According to r²SCAN, Cl impurity at the Σ5 (310)[001] symmetric tilt grain boundary in face-centered cubic Ir (area per solute atom of 0.94 nm²) (remark: only its sign was checked against measurements) has a Rice-Wang strengthening energy per solute atom (positive = strengthening, negative = embrittling), solute in its most stable site on either fracture surface of -4.83 eV and a solute-induced change in work of separation, with the solute at its most stable site on either fracture surface of -0.83 J/m^2. According to r2SCAN on r2SCAN+rVV10 geometries, a surface Rh atom (bonded to 9 Rh, and to Co of the adsorbate; level with the adsorbate-free surface's top heavy atom) beside reacted Co(CO)3(NO) (split into C2CoNO3 (on Rh) and CO (on Rh)) on Rh(111) (clean surface) (surface coverage 1.01 nm⁻²) (remark: other products may be lower) has a ground-state Bader charge of Rh of -0.10 e and a q_Bader(Rh) with the core hole (hole charge included) of -0.21 e.